Bi₃NbO₇ [#20] by r2SCAN+rVV10 → mean atomic volume 14.7 Å³ per atom
AlB2-type ZrB₂ [#191], native B interstitial by r2SCAN → lattice volume expansion due to a single boron interstitial 12.9 Å³, B-induced change in net cell magnetic moment (one atom added) 0.00 μ_B
Bi₃AlO₆ [#36] by DD-RSH-CAM → theoretical electronic band gap from the dielectric-dependent range-separated hybrid DD-RSH-CAM 4.08 eV
monoclinic BaBiO₃ [#12] by r2SCAN → mass density 7.90 g cm⁻³, formation energy with respect to competing phases -21 meV atom⁻¹, E_coh 4.56 eV atom⁻¹; vs expt.: BaBiO3 (orthorhombic): density 7.88 g/cm³
NaGaSiO4 [P63] by DD-r2SCANH with spin-orbit coupling → lowest direct band-to-band transition energy minus band gap in DD-r2SCANH 0.00 eV
MgSnSb2 [I-42d] by HSE06 → theoretical E_gap 0.98 eV
MgMo₂O₇ (001) surface [#14] by r2SCAN → ionization potential (IP) 7.64 eV
Tm₃Pt₅ [#63] by r2SCAN → mean atomic volume 18.8 Å³ per atom
ordered CuGaTe₁.₅S₀.₅ [#5], Ni-on-Cu substitution by r2SCAN+rVV10, against HSE06's band edges → ionization energy of the deepest defect level, measured from the nearer band edge 0.52 eV, donor ionisation energy (E_C − E_D) 1.11 eV, acceptor charge transition level referenced to the VBM 0.96 eV, classical barrier for nonradiative carrier capture 1.32 eV, acceptor-related emission peak energy 0.83 eV
TlNO3-III [Pnma] by a search for surface states (r2SCAN) (remark: may differ on a face or cut of like energy) → theoretical band gap narrowing due to unoccupied surface states 0.00 eV, theoretical extent of occupied surface states into the band gap 0.06 eV, theoretical part of the energy gap E_g taken up by surface states 0.06 eV
Mg₂Ti₃O₈ [#186] by r2SCAN → mass density 3.76 g cm⁻³, formation energy with respect to competing phases 48 meV atom⁻¹, E_coh 6.31 eV atom⁻¹
Rh₃Te₈ [#148] by r2SCAN+rVV10 → total magnetic moment per atom 0.00 μ_B/atom